First-principles data

When the Ti-Os-Zn compound Ti₃Os₂Zn (P4/mmm, no. 123) is calculated with Ziman's formula (on r2SCAN's electron-phonon coupling, with PBEsol's spin-orbit correction), the relative temperature coefficient of the electron-phonon resistivity, d(ln ρ)/dT, at 300 K is 0.389 % per K.
When the sodium hafnium nitride NaHf₄N₅ (Immm, no. 71) is calculated with Ziman's formula (on r2SCAN's electron-phonon coupling, with PBEsol's spin-orbit correction), the relative temperature coefficient of the electron-phonon resistivity, d(ln ρ)/dT, at 300 K is 0.421 % per K.
We ran Ziman's formula (on r2SCAN's electron-phonon coupling, with PBEsol's spin-orbit correction) on the scandium tin nitride Sc₄SnN₃ (P6₃/mmc, no. 194) and found that its relative temperature coefficient of the electron-phonon resistivity, d(ln ρ)/dT, at 300 K is 0.429 % per K.
When Zr2Sb (I4/mmm) is calculated with Ziman's formula (on r2SCAN's electron-phonon coupling, with PBEsol's spin-orbit correction), the relative temperature coefficient of the electron-phonon resistivity, d(ln ρ)/dT, at 300 K is 0.357 % per K.
When the Hf-Al compound Hf₂Al₃ (Fdd2, no. 43) is calculated with Ziman's formula (on r2SCAN's electron-phonon coupling, with PBEsol's spin-orbit correction), the relative temperature coefficient of the electron-phonon resistivity, d(ln ρ)/dT, at 300 K is 0.370 % per K.
When the scandium thallium oxide Sc₁₀Tl₄O₃ (I4/mmm, no. 139) is calculated with Ziman's formula (on r2SCAN's electron-phonon coupling, with PBEsol's spin-orbit correction), the relative temperature coefficient of the electron-phonon resistivity, d(ln ρ)/dT, at 300 K is 0.391 % per K.
When the Sc-Zr-Os-Cd compound Sc₂ZrOs₂Cd (P4/mmm, no. 123) is calculated with Ziman's formula (on r2SCAN's electron-phonon coupling, with PBEsol's spin-orbit correction), the relative temperature coefficient of the electron-phonon resistivity, d(ln ρ)/dT, at 300 K is 0.363 % per K.
We ran Ziman's formula (on r2SCAN's electron-phonon coupling, with PBEsol's spin-orbit correction) on the Sc-Pt-Cu compound Sc₃PtCu₂ (P3̄m1, no. 164) and found that its relative temperature coefficient of the electron-phonon resistivity, d(ln ρ)/dT, at 300 K is 0.350 % per K.